DFT results

Formula & Symmetry & Case & Method & Remark & Incompressibility [GPa] \\
\hline
Co6Ni2SiGe3 & P3m1 & - & PET-OMat-S (machine-learned potential) & - & 190 \\
Ti3NbN & Pm-3m & - & PBEsol & - & 185 \\
trigonal SnMnCl$_6$ & P312, #149 & - & r2SCAN & not the ground state & 38 \\
rhombohedral Pb$_3$La$_4$ & R-3, #148 & - & PBEsol & - & 45 \\
TiPd2O6 & P-31m & - & r2SCAN & - & 228 \\
orthorhombic AgCuMgI$_4$ & Aem2, #39 & - & PET-OMat-S (machine-learned potential) & - & 14 \\
tetragonal Bi$_3$Ca$_7$O$_2$ & I4/mmm, #139 & keeping the Sr$_7$Bi$_3$O$_2$ lattice & MACE-MPA-0 (machine-learned potential) & - & 22 \\
trigonal Al$_2$Au$_3$PdCa$_2$ & P3m1, #156 & - & PBEsol & - & 71 \\
CuTlSe2 & P-4m2 & - & PBEsol & - & 56 \\
Ca2InBi5 & I4/mmm & - & PET-OMat-S (machine-learned potential) & - & 39 \\
monoclinic Ti$_2$FeSi$_2$ & C2/m, #12 & - & PET-OMat-S (machine-learned potential) & - & 161 \\
Na4WO5 & I4 & - & SevenNet-l3i5 (machine-learned potential) & - & 41 \\